| Compound | Space group | Theory | Result |
|---|---|---|---|
| Sc4GeS2 | R-3m | r2SCAN+rVV10 | magnetic moment 0.21 μB/atom |
| Ba2SiSe4 (10-1) surface | P21/m | DFT (r2SCAN) | E_surf 0.25 J/m2 |
| Hf2Sr3O7 | Ccce | hybrid DFT (HSE06) | calculated E_g 5.76 eV |
| SnCdAg2Se3S | Cm | r2SCAN+rVV10 | formation enthalpy -0.39 eV per atom |
| ZrOSe | P213 | DFT (r2SCAN) | lattice contribution to the thermal conductivity along a at 300 K (Boltzmann transport, r2SCAN functional) 8.09 W m⁻¹ K⁻¹; lattice thermal cond. κ_latt ∥ b (T = 300 K, r2SCAN, Boltzmann eq.) 8.09 W m⁻¹ K⁻¹; κ_L,c(300 K) from DFT (r2SCAN) + phonon BTE 8.09 W m⁻¹ K⁻¹; phonon mean free path at 50% cumulative lattice thermal conductivity at 300 K (BTE, r2SCAN) 49.2 nm; lattice contribution to the thermal conductivity at 300 K (directional average, single isotope per element, r2SCAN + BTE) 8.38 W m⁻¹ K⁻¹; four-phonon contribution to the total scattering rate of heat-carrying phonons at 300 K (BTE, r2SCAN) 2.6 % |
| Mg2ZnS3 | Cc | r2SCAN+rVV10 | calculated Kane energy at the minimum direct band gap 11.02 eV |
| LaSnO | R-3m | hybrid DFT (HSE06) | magnetic moment 0.00 μB/atom |
| Nb2Mn3Ni | P63/mmc | DFT (r2SCAN) | formation enthalpy -0.09 eV per atom |